| crystal | symmetry | case | method | remark | result |
|---|---|---|---|---|---|
| S4Zr5 | I4/m | +1.5% biaxial strain in the (001) plane | HSE | - | electronic density of states near the Fermi level (within about 0.2 eV) 0.500 states/eV per atom |
| CuGa2Hf | Cmcm | - | HSE | - | electronic density of states near the Fermi level (within about 0.2 eV) 0.362 states/eV per atom |
| IrPt8 | I4/mmm | - | SCAN+rVV10 | - | electronic density of states near the Fermi level (within about 0.2 eV) 1.612 states/eV per atom |
| Fe4MnPt | Cmmm | - | mBEEF | - | electronic density of states near the Fermi level (within about 0.2 eV) 0.599 states/eV per atom; spin polarisation near the Fermi level -51.50 %; maximum site-projected spin moment 3.724 μ_B |
| AlGa3NSb3 | R3m | on the lattice of Ga3AlNAs3 | LDA | - | electronic density of states near the Fermi level (within about 0.2 eV) 0.173 states/eV per atom |
| Sr2CdGeN | P21/m | -3% biaxial strain in the (001) plane | r²SCAN | - | electronic density of states near the Fermi level (within about 0.2 eV) 0.408 states/eV per atom; direction-averaged in-plane stress σip (positive for tension) -3.341 GPa |
| Ca2Pd3AgSn4 | P-4m2 | on the lattice of Ca2Pd3AgGa4 | GGA-PBEsol | doubtful: the k-mesh, or the interpolation on it, may be too coarse | electronic density of states near the Fermi level (within about 0.2 eV) 0.470 states/eV per atom |
| CrPTe3 | C2/m | - | LDA | - | electronic density of states near the Fermi level (within about 0.2 eV) 0.338 states/eV per atom; spin polarisation near the Fermi level 4.45 %; maximum site-projected spin moment 3.263 μ_B |
| Ni3Sb | P63/mmc | at 20 GPa | LAK | - | electronic density of states near the Fermi level (within about 0.2 eV) 0.648 states/eV per atom |
| CaPtGe2 | R-3m | - | GGA-PBEsol | - | electronic density of states near the Fermi level (within about 0.2 eV) 0.316 states/eV per atom; ⟨vF⟩ 7.248 10⁵ m/s |
| Bi2Ti3VZr3 | P-62m | on the lattice of Hf3Zr3VBi2 | AM05 | - | electronic density of states near the Fermi level (within about 0.2 eV) 1.064 states/eV per atom |
| Au3PS4 | I-42m | - | GGA-PBEsol | - | electronic density of states near the Fermi level (within about 0.2 eV) 0.071 states/eV per atom |
| IrO6Ta2 | P-3m1 | - | LDA | - | electronic density of states near the Fermi level (within about 0.2 eV) 0.502 states/eV per atom |
| CrPd4Ti | C2/m | - | HLE17 | not the ground state; doubtful | electronic density of states near the Fermi level (within about 0.2 eV) 0.563 states/eV per atom; spin polarisation near the Fermi level -37.97 %; maximum site-projected spin moment 3.963 μ_B |
| Pd4Si | P4/nmm | - | r²SCAN | - | electronic density of states near the Fermi level (within about 0.2 eV) 0.366 states/eV per atom |
| N2TaW | P-6m2 | -3.6% biaxial strain in the (0001) plane | r²SCAN | - | electronic density of states near the Fermi level (within about 0.2 eV) 0.360 states/eV per atom; ⟨vF⟩ 6.230 10⁵ m/s; strain-induced change in total energy 70.69 meV atom⁻¹; direction-averaged in-plane stress σip (positive for tension) -31.97 GPa |